Computed values

O-deficient, Al-doped monoclinic HfO₂ (P21/c), 12.5% of cation sites holding Al and 3.12% of O sites empty for charge neutrality (film constrained in plane to the (111) net of the polar phase, biaxially strained by -2%, own lowest-energy orientation, alloy modeled by one Hf₂₈Al₄O₆₂ SQS) was studied in LDA (remark: not checked against measurements; a more distorted form of the stress-free polar phase is lower), where its energy relative to the polar orthorhombic Pca2_1 film equals -45.1 meV per formula unit.
Nd-doped tetragonal (P42/nmc) ZrO₂ with Nd on 6.25% of cation sites and compensating vacancies on 1.56% of O sites (film constrained in plane to the (111) net of the polar phase, biaxially strained by +2%, own lowest-energy orientation, alloy modeled by one Zr₃₀Nd₂O₆₃ SQS) was studied in r2SCAN+rVV10 (remark: this method missed its lab check; the tetragonal cell is distorted, and is tetragonal only on average), where its energy relative to the polar orthorhombic Pca2_1 film equals -11.4 meV per formula unit.
Within PBEsol, antipolar orthorhombic (Pbca) ZrO2 with Al on 12.5% of the cation sites and compensating vacancies on 3.12% of the O sites (clamped to the polar phase's (111) plane at 0% biaxial strain, in its own lowest orientation, one quasi-random Zr28Al4O62 cell) (remark: not checked against measurements; the polar phase is strongly distorted) is found to have an energy relative to the polar orthorhombic Pca2_1 film of 32.3 meV per formula unit.
O-deficient, Ba-doped monoclinic Hf₀.₅Zr₀.₅O₂ (P21/c), 6.25% of cation sites holding Ba and 3.12% of O sites empty for charge neutrality (film constrained in plane to the (001) net of the polar phase, biaxially strained by -2%, own lowest-energy orientation, alloy modeled by one Hf₁₅Zr₁₅Ba₂O₆₂ SQS) was studied in HSE06 on r2SCAN+rVV10 geometries (remark: not checked against measurements), where its energy relative to the polar orthorhombic Pca2_1 film equals -25.7 meV per formula unit.